At the rev-vdW-DF2//r2SCAN+rVV10 level, the reaction N-H* + HfCl4 → N-HfCl3* + HCl at a full inhibitor layer of benzoic acid (bound by PhCOOH + NH2* → C7H5O2* + NH3; 4.3 per nm²), less one molecule per cell, on a-Si3N4 with an areal density of 4.3 per nm² for NH2 and 4.3 per nm² for NH (simulation cell cross-section 1.16 nm²) (remark: not checked against measurements; its edge-sharing tetrahedra may be unusually reactive; one patch of a glass that a learned potential made; the slab has a lower form) shows an apparent activation energy relative to the separated reactants of 1.25 eV, a transition-state energy relative to the adsorbed state of 1.77 eV, a ΔETS = ETS(with inhibitor) − ETS(without inhibitor), best site on each surface of 2.32 eV, an adsorbed-product state energy with respect to the isolated reactants of 1.11 eV and an overall reaction energy, separated reactants to separated products of 0.66 eV.
According to optB88-vdW//r2SCAN+rVV10, the reaction Mo(cht)(CO)3 → Mo(cht)(CO)2* + CO* (Mo(cht)(CO)3 = tricarbonyl(cycloheptatriene)molybdenum) at a full inhibitor layer of 3-hexyne (bound by hexyne → C6H9* + ½ H2; 3.3 per nm²), less one molecule per cell, on bare Mo(110) (1.54 nm² cell) (remark: not checked against measurements; a spectator ligand has slipped on or left its metal; from a constrained structure, not a true saddle) has an apparent activation energy relative to the separated reactants of -1.82 eV and a ΔETS = ETS(with inhibitor) − ETS(without inhibitor), best site on each surface of 2.83 eV.
According to ωB97M-V//r2SCAN+rVV10, the reaction Hf(NEtMe)4 → Hf(NEtMe)3* + NEtMe* (dissociative adsorption) on monoclinic-phase ZrO2(-111) with no adsorbates (periodic surface cell, 1.33 nm²) (remark: r2SCAN+rVV10 missed its lab check on barriers; a lower path may exist; crowded by its periodic images) has a TS energy vs. separated reactants of -2.89 eV and a reverse activation barrier Ea(rev) of 0.34 eV.
At the optB88-vdW//r2SCAN+rVV10 level, the reaction Hf(MeCp)2Me(OMe) → C14H19HfO* + H* (by C-H scission; Hf(MeCp)2Me(OMe) = methoxo(methyl)bis(methylcyclopentadienyl)hafnium) at a full inhibitor layer of butanal (bound by butanal → C4H7O* + ½ H2; 4.0 per nm²) on bare W(110) (1.48 nm² cell) (remark: not checked against measurements) shows an apparent activation energy relative to the separated reactants of 1.10 eV, a transition-state energy relative to the adsorbed state of 2.05 eV and a ΔETS = ETS(with inhibitor) − ETS(without inhibitor), best site on each surface of 3.34 eV.